Simulation summary

[scalar-relativistic LDA] an isolated pair of neutral In and Sn atoms, lowest electronic state found, relative to the separate atoms (remark: not checked against measurements): interaction energy (2.4 Å apart) = -1.968 eV
[transition-state theory on ωB97M-V//r2SCAN+rVV10] amorphous Si3N4 with 4.3 NH2 and 4.3 NH per nm², tetrakis(tert-butoxo)hafnium adsorbed, 2.33 nm² cell (remark: not checked against measurements; one patch of a glass that a learned potential made; the slab has a lower form): Arrhenius activation energy of molecular desorption (250 °C) = 1.60 eV, log10 of the rate constant of molecular desorption in s⁻¹ (150 °C) = 5.0, log10 of the rate constant of molecular desorption in s⁻¹ (250 °C) = 8.6, log10 of the rate constant of molecular desorption in s⁻¹ (350 °C) = 11.1, log10 of the rate constant of molecular desorption in s⁻¹ (450 °C) = 12.9
[TASK] Mo1 Pt2 (Immm) (remark: not checked against measurements; the lattice has imaginary phonons at 295 K in one or more functionals): product ρλ of resistivity and mean free path (constant mean free path, along a) = 5.09 ×10⁻¹⁶ Ω m², product ρλ of resistivity and mean free path (constant mean free path, along b) = 10.5 ×10⁻¹⁶ Ω m², product ρλ of resistivity and mean free path (constant mean free path, along c) = 15.0 ×10⁻¹⁶ Ω m², product ρλ of resistivity and mean free path (constant mean free path, averaged over directions) = 8.37 ×10⁻¹⁶ Ω m²
[DFT-HSE06] polar Pca2₁ Hf0.5Zr0.5O2 containing Gd on 18.8% of cation sites together with compensating O-site vacancies on 4.69% of O sites, fully relaxed, one Hf13Zr13Gd6O61 special quasirandom structure (SQS), single-domain, x_1 along the long axis and x_3 along P, with P referenced to fluorite (remark: not checked against measurements; the polar phase is strongly distorted; a more distorted form of the stress-free polar phase is lower): elastic constant C44 = 63 GPa, elastic constant C55 = 63 GPa, elastic constant C66 = 78 GPa
[r2SCAN on HSE06 geometries] m-zirconia, O self-interstitial, charge -1, spin 1/2, about C1 symmetry, nucleus: O with 3 Zr at 2.05 to 2.16 Å, 2.52 Å from the atom with the most spin (remark: this charge is never the stable one; in a test radical the isotropic part was over 25% off the all-electron value): isotropic ¹⁷O hyperfine coupling a = -10.4 MHz, axial ¹⁷O hyperfine coupling b (A∥ = a + 2b) = -6.80 MHz
[DD-r2SCAN] diamond cubic silicon, complex of substitutional C and H at an interstitial site, N↑ − N↓ equivalent to 0 μB at q = +1 and 1 μB at q = 0 (remark: such values missed their lab check): vertical emission energy if radiative (electron capture at charge +1) = 0.92 eV, vertical photoionization energy (electron release from charge 0) = 1.10 eV, vertical photoionization energy (hole release from charge +1) = 0.23 eV
[LAK + Boltzmann transport with a constant relaxation time] C4 Ru1 Sc3 (C2/m), r2SCAN-relaxed structure, b < c < a (remark: the same calculation in r2SCAN missed its lab check on Hall coefficients for a constant mean free path; the mean Hall coefficient's sign depends on the scattering that is assumed; so anisotropic that a polycrystal's value can lie far from the mean): ordinary weak-field Hall coefficient at 295 K (negative if electron-like) (averaged over directions) = 5.29 ×10⁻¹⁰ m³/C
[transition-state theory on PBE0-D3(BJ)] gas-phase reaction ZnH(OtBu) → Zn + tBuOH (remark: not checked against measurements): log10 of the high-pressure rate constant in s⁻¹ (200 °C) = -14.3, log10 of the high-pressure rate constant in s⁻¹ (300 °C) = -9.4, log10 of the high-pressure rate constant in s⁻¹ (400 °C) = -5.9
[r2SCAN+rVV10] adsorbed SO2 on bare Mo(110), 0.89 intact molecules per nm² (remark: this method missed its lab check; at best metastable, as a reacted form is lower in r2SCAN+rVV10): adsorption energy (negative if bound) = -3.56 eV
[RPBE//r2SCAN+rVV10] bare Cu(111), reaction C2H3O2* + NH3 → AcOH + NH2* at a full inhibitor layer of acetic acid (bound by AcOH → C2H3O2* + ½ H2; 6.7 per nm²), 1.48 nm² cell (remark: r2SCAN+rVV10 missed its lab check on layers' densities and losses; other bonds change too): transition-state energy (relative to the separated reactants) = 1.25 eV, reaction energy (from the separated reactants to the adsorbed products) = 1.24 eV, reaction energy (from the separated reactants to the separated products) = 0.12 eV, desorption energy of the gaseous product = -1.12 eV
[r2SCAN+rVV10] hydroxylated monoclinic HfO2(-111), with 2.3 terminal OH and 2.3 bridging OH per nm², after replacing 1.5 OH per nm² by Cl, 1.31 nm² cell: mean Bader charge (added Cl bonded to 1 Hf) = -0.74 e, mean Cl-Hf bond length (added Cl bonded to 1 Hf) = 2.580 Å
[r2SCAN+rVV10] a bilayer of WSSe (S-W-Se from the bottom) on MoSSe (S-Mo-Se from the bottom) in AbA AcA stacking, sites lettered from the bottom, anions in capitals, strained to a common lattice (remark: not checked against measurements): energy relative to AbA BaB stacking = 69.18 meV per unit cell, interlayer spacing between the facing atomic planes = 3.767 Å, electrostatic potential step (vacuum above minus below) = 1427.3 mV
[PBE0-D3(BJ)//ωB97X-D3(BJ)] gas-phase ion-pair formation e⁻ + Ga(dmae) → Ga⁺ + dmae⁻ + e⁻, dmae: 2-dimethylaminoethoxo (remark: not checked against measurements): thermochemical threshold energy at 0 K = 8.68 eV
[HSE06 (relaxed in HSE06)] chlorine incorporated in place of oxygen in an amorphous Ga-Zn-O network (Ga-to-Zn ratio of 2 to 1), O site, originally CN = 4 with r(O–Ga) = 1.85, 2.03 Å and r(O–Zn) = 2.12, 2.15 Å, EC − EF = 0, w.r.t. ½Cl2 and ½O2 (remark: a learned potential made the glass; not checked against measurements; one site in one model): formation energy (charge +1) = 2.02 eV, formation energy (charge -1) = 2.74 eV
[PBEsol (partly with r2SCAN force constants) + T-matrix and Boltzmann transport] alpha-beryllium oxide, substitutional P on the O site, direction-averaged, q = -1, n_def = 1e20 cm⁻³, carrier-phonon scattering not included (remark: the same calculation in r2SCAN missed its lab check on dopants that give free carriers; the defect's scattering is probably a little low; the change in the bonds probably reaches beyond the atoms calculated): lattice thermal conductivity at 200 K = 274 W/(m K), lattice thermal conductivity at 400 K = 141 W/(m K), lattice thermal conductivity at 600 K = 99.2 W/(m K)
[r2SCAN + T-matrix and Boltzmann transport] indium gallium zinc oxide (R3m), substitutional Hf on the Ga site, ordered cell, defect charge +1, defect density 1e20 cm⁻³, scattering by free carriers not included (remark: this method missed its lab check on dopants that give free carriers; the defect's scattering is probably a little low; the real, disordered material conducts heat much less well): mean phonon-defect scattering rate (0.5 THz) = 0.019 ns⁻¹, mean phonon-defect scattering rate (1 THz) = 0.35 ns⁻¹, mean phonon-defect scattering rate (1.5 THz) = 2.4 ns⁻¹, mean phonon-defect scattering rate (2 THz) = 12 ns⁻¹, mean phonon-defect scattering rate (3 THz) = 51 ns⁻¹, mean phonon-defect scattering rate (4 THz) = 40 ns⁻¹
[DFT-r2SCAN] CuAl2 (I4/mcm), Fe migration by the vacancy mechanism, on Al's site, paired with a vacancy of Al (remark: not checked against measurements): solute-vacancy binding energy (positive if they attract) = 0.04 eV
[rev-vdW-DF2 on r2SCAN+rVV10 geometries] a-Si2N2O, reaction Si-O + HBr → Si-Br + H-O of one molecule with one Si-O bond, representative scissile bond of 1.6 Å, attacked Si center bearing 3 O and 1 N, departing O 2-fold coordinated by Si with a bond angle of 145° (remark: barely checked against measurements; a learned potential made the glass; other bonds change too; probably about 0.2 eV too low, to judge by coupled cluster on molecules; the attacked bond doesn't fully break): transition-state energy (relative to the free gas and the empty glass) = 3.71 eV, activation barrier (from the molecule's lowest state beside the bond) = 0.95 eV
[DFT-r2SCAN] MgO (Fm-3m), vacancy of Mg next to a vacancy of O, charge 0 (remark: such values missed their lab check): initial-state O 1s binding-energy shift from the perfect crystal (mean over 4 atoms 2.5 Å from the defect's centre) = -0.66 eV, initial-state O 1s binding-energy shift from the perfect crystal (one atom 3.3 Å from the defect's centre) = -0.95 eV, initial-state O 1s binding-energy shift from the perfect crystal (one atom 3.7 Å from the defect's centre) = 0.39 eV
[r2SCAN ΔSCF] 4H-SiC (P63mc), vacancy of C next to interstitial H, 4H polytype, charge +3, on the C site with 4 Si at 1.89 Å, atom: Si with 3 C at 1.82 Å, 2.2 Å from the defect (remark: such values missed their lab check; the frozen core may make Si's shifts 10 to 20% too large): core-level Si 2p binding-energy shift (relative to the same site in the perfect crystal) = 1.67 eV, core-level Si 2p binding-energy shift (relative to the mean over Si's sites in the perfect crystal) = 1.69 eV, initial-state part of the Si 2p shift (relative to the same site in the perfect crystal) = 1.93 eV, final-state (screening) part of the Si 2p shift (relative to the same site in the perfect crystal) = -0.26 eV
[PBEsol (partly with r2SCAN force constants) + T-matrix] zinc-blende Ge0.5Si0.5, Fe at an interstitial site, ordered structure, neutral charge state, 2 unpaired electrons (remark: not checked against measurements; leaves out scattering by the defect's spin or reorientation; from a small supercell, whose images affect the defect strongly; the real, disordered material conducts heat much less well): resonant phonon-scattering frequency = 4.4 THz
[a mean-field microkinetic model on optB88-vdW//rev-vdW-DF2 (worse than guessing on published processes)] Ru growth on Ru(0001) by thermal ALD, half-cycle A: Ru(dmbd)(CO)3, half-cycle B: N2H4, doses: 10 Pa for 2 s then 100 Pa for 10 s, with 5 s purges, dmbd: 2,3-dimethylbutadiene (remark: this model missed its lab check; the model has no sink for the precursor's carbon, so any that stays limits growth; self-limited growth): net Ru growth per cycle (300 °C) = 3.0 atoms/nm², net Ru growth per cycle (400 °C) = 3.0 atoms/nm²
[transition-state theory on rev-vdW-DF2//r2SCAN+rVV10] wurtzite CoO(0001) with 5.7 bridging OH per nm² (a model of cobalt's native oxide), tetrakis(dimethylamido)hafnium adsorbed on a full inhibitor layer of acetylacetone (enol) (bound by Hacac + OH* → C5H7O2* + H2O; 2.8 per nm²), 1.40 nm² cell, gas at 10 Pa (remark: not checked against measurements; this method nearly closes the oxide's gap; with estimated vibrations): log10 of the equilibrium fractional coverage by the intact molecule, ignoring reactions (250 °C) = -10.0
[RPBE on rescaled rev-vdW-DF2 geometries] subsurface interstitial H under the Rh(111) surface, 1.8 H atoms/nm², most stable site up to 2.15 Å deep (remark: the same calculation in rev-vdW-DF2 missed its lab check on pure metals): absorption energy (H taken from gaseous ½ H2, negative if exothermic) = 0.30 eV, energy relative to H on the surface = 0.68 eV
[scalar-relativistic PBE0] isolated system of one neutral silicon atom and one neutral iron atom, lowest electronic state found, relative to the separated-atom limit (remark: not checked against measurements): interaction energy (0.2 Å apart) = 6998.9 eV, interaction energy (0.25 Å apart) = 4475.7 eV, interaction energy (0.3 Å apart) = 2934.5 eV, interaction energy (0.35 Å apart) = 1980.0 eV, interaction energy (0.4 Å apart) = 1384.2 eV, interaction energy (0.45 Å apart) = 997.9 eV
[ωB97M-V//ωB97X-D3(BJ)] gas-phase dissociative ionization e⁻ + GaMe2(NHMe) → GaMe2⁺ + NHMe + 2 e⁻ (remark: not checked against measurements): thermochemical threshold energy at 0 K = 9.54 eV
[ωB97M-V//ωB97X-D3(BJ)] gaseous W(NO), name: nitrosyltungsten (remark: a ground state's spin is unsure; spin-contaminated): change in the cation's energy on relaxing from the neutral's geometry = -0.09 eV, change in the anion's energy on relaxing from the neutral's geometry = -0.05 eV
[LAK with a full core hole on r2SCAN geometries] amorphous In-Ga mixed oxide with a molar In-to-Ga ratio of 1:1, O atom (neighbours Ga at 1.84 Å (which has 4 O), Ga at 1.88 Å (5 O), In at 2.24 Å (5 O); 3.86 Å from the defect) at an O vacancy (charge +2; the missing O was bonded to 2 In and 1 Ga; nearest metals In at 2.1 Å, In at 2.7 Å, Ga at 3.0 Å, Ga at 3.1 Å and Ga at 3.2 Å), broadened by 1 eV, energy scale aligned to the experimental peak of ZnO (remark: not checked against measurements; a learned potential made the glass; includes a lasting rearrangement of the glass): peak cross-section of the O K-edge absorption (1st of 2 peaks) = 1.03 Mb, peak cross-section of the O K-edge absorption (2nd of 2 peaks) = 0.81 Mb
[DFT-HSE06] alpha-Al2O3 (R-3c), interstitial C, charge +1, spin 1/2, about C1 symmetry, nucleus: C with 2 O at 1.37 to 1.45 Å and 1 Al at 1.86 Å, part of the defect and with the most spin (remark: this charge is never the stable one): isotropic ¹³C hyperfine coupling a = 153 MHz, axial ¹³C hyperfine coupling b (A∥ = a + 2b) = 87.4 MHz, net spin on the atom (in its Voronoi cell) = 0.724 electrons, net s spin on the atom (in its PAW sphere) = 0.035 electrons, net p spin on the atom (in its PAW sphere) = 0.438 electrons
[rev-vdW-DF2] the reaction CH3C* + O* → CH2C* + OH* on Pt(111) (remark: this method missed its lab check): activation barrier from the separately adsorbed reactants = 1.50 eV
[ωB97M-V//ωB97X-D3(BJ)] gas-phase dissociative electron attachment e⁻ + GaMe2(NCO) → GaMe2 + NCO⁻ (remark: not checked against measurements): thermochemical threshold energy at 0 K = 1.18 eV
[ωB97M-V//ωB97X-D3(BJ)] the gas-phase ion-pair formation e⁻ + Ga(CF3) → Ga⁺ + CF3⁻ + e⁻ (remark: not checked against measurements): thermochemical threshold energy at 0 K = 6.92 eV